Computed values

We ran PBEsol at r2SCAN's lattice on As on Si's site next to C on Si's site in 4H-SiC (P63mc) (4H polytype, charge +1, C1 symmetry) (remark: the defect has a further local mode, which wasn't calculated) and found that its mean distance from C to 4 C neighbours (for the defect's C) is 1.655 Å.